DFT results

According to DFT-r2SCAN, a neutral Ca monovacancy (VCa) in Ca2TiO4 in Pnma (site 4a at 0 0 0, Ca-rich) has a ΔE_f of 10.37 eV. At the DFT-r2SCAN level, a neutral Hf monovacancy (VHf) in cubic Hf3N4 (Hf-rich) shows a ΔE_f of 8.40 eV. At the DFT-r2SCAN level, a neutral Co vacancy in Zr6Co16Ge7 in Fm-3m (site 32f at 0.12 0.12 0.12, Co-rich) shows a ΔE_f of 1.06 eV. According to DFT-r2SCAN, a neutral P monovacancy (VP) in ZrMnP in Pnma (P-rich) has a ΔE_f of 4.62 eV. At the DFT-r2SCAN level, a neutral Rh vacancy in LaRh2Si2 in I4/mmm (Rh-rich) shows a ΔE_f of 2.77 eV. At the DFT-r2SCAN level, a neutral Rh monovacancy (VRh) in Mg5MnRh6 in Cmmm (site 8n at 0 0.16 0.25, Rh-rich) shows a ΔE_f of 1.34 eV. According to DFT-r2SCAN, a neutral S monovacancy (VS) in Pd3Bi2S2 in C2/m (S-rich) has a ΔE_f of 1.58 eV. According to r2SCAN+rVV10, a neutral Ba vacancy in BaP2 in P21/c (site 2a at 0 0 0, Ba-rich) has a ΔE_f of 4.20 eV. At the r2SCAN+U level, a neutral O monovacancy (VO) in Ba2NiWO6 in Fm-3m (O-rich) shows a ΔE_f of 5.73 eV. According to DFT-r2SCAN, a neutral Ga monovacancy (VGa) in Nb4GaC2P in P-6m2 (Ga-rich) has a ΔE_f of 2.21 eV. At the DFT-r2SCAN level, a neutral O vacancy in Ba5Si8O21 in C2/c (site 4e at 0 0.95 0.25, O-rich) shows a ΔE_f of 5.33 eV. According to DFT-r2SCAN, a neutral Au monovacancy (VAu) in ZrAu4 in Pnma (site 4c at 0.18 0.25 0.7, Au-rich) has a ΔE_f of 0.58 eV. According to DFT-r2SCAN, a neutral vanadium monovacancy (v_V) in B-V2O5 (V-rich) has a ΔE_f of 11.54 eV. According to DFT-r2SCAN, a neutral N monovacancy (VN) in BaHfN2 in P4/nmm (site 2c at 0.25 0.25 0.68, N-rich) has a ΔE_f of 3.60 eV. According to DFT-r2SCAN, a neutral As vacancy in TiRhAs in Pnma (As-rich) has a ΔE_f of 3.32 eV. At the DFT-r2SCAN level, a neutral Ag monovacancy (VAg) in AgPuF6 in R-3 (Ag-rich) shows a ΔE_f of 1.81 eV. At the r2SCAN+rVV10 level, a neutral Se monovacancy (VSe) in Mg4TeSe3 in R3m (site 3a at 0 0 0.06, Se-rich) shows a ΔE_f of 4.59 eV. According to DFT-r2SCAN, a neutral Y vacancy in YGa2 in P6/mmm (Y-rich) has a ΔE_f of 4.01 eV. At the r2SCAN+U level, a neutral vanadium monovacancy (v_V) in MgVO3 in Cmcm (V-rich) shows a ΔE_f of 6.77 eV. At the r2SCAN+rVV10 level, a neutral Sb monovacancy (VSb) in Ba5Sb5As2 in C2/m (site 4i at 0.06 0 0.31, Sb-rich) (remark: ends as As on Sb's site beside a vacancy of As) shows a ΔE_f of 0.08 eV. At the DFT-r2SCAN level, a neutral O monovacancy (v_O) in BiZn2VO6 in P-1 (site 2i at 0.14 0.66 0.62, O-rich) shows a ΔE_f of 4.19 eV. According to DFT-r2SCAN, a neutral Sr monovacancy (VSr) in Sr5Ge3 in I4/mcm (site 4c at 0 0 0, Sr-rich) has a ΔE_f of 1.57 eV. According to DFT-r2SCAN, a neutral Cu monovacancy (VCu) in D03 Cu3Sn (site 8c at 0.25 0.25 0.25, Cu-rich) (remark: Another defect let the crystal relax to a form that is 14 meV per atom lower, so the crystal is unstable at 0 K, and these numbers are for the undistorted form) has a ΔE_f of -0.72 eV. According to DFT-r2SCAN, a neutral Ge monovacancy (VGe) in Y3Ge5 in Fdd2 (site 8a at 0 0 0.44, Ge-rich) has a ΔE_f of 0.51 eV. At the r2SCAN+U level, a neutral P vacancy in Fe2BP3O12 in P63/m (P-rich) shows a ΔE_f of 11.01 eV. At the r2SCAN+U level, a neutral O monovacancy (VO) in orthorhombic LaTiO3 (site 4c at 0.49 0.25 0.58, O-rich) shows a ΔE_f of 6.52 eV. At the r2SCAN+rVV10 level, a neutral S monovacancy (VS) in TaS3 in C2/m (site 4i at 0.45 0 0.59, S-rich) shows a ΔE_f of 0.84 eV. At the r2SCAN+rVV10 level, a neutral As monovacancy (VAs) in Zn2Sn2As3P in C2 (site 4c at 0.25 0.74 0.78, As-rich) shows a ΔE_f of 1.99 eV. According to r2SCAN+U, a neutral Te monovacancy (VTe) in Fe2O2(TeO3) in P21/c (Te-rich) has a ΔE_f of 6.11 eV. At the DFT-r2SCAN level, a neutral La vacancy in La21Mn8C12Bi7 in Fm-3m (site 4a at 0 0 0, La-rich) shows a ΔE_f of 1.02 eV. At the DFT-r2SCAN level, a neutral Pb monovacancy (VPb) in Li2CdPb in Fm-3m (Pb-rich) shows a ΔE_f of 1.00 eV. According to DFT-r2SCAN, a neutral Zn vacancy in Pd2Zn in Pnma (Zn-rich) has a ΔE_f of 2.39 eV.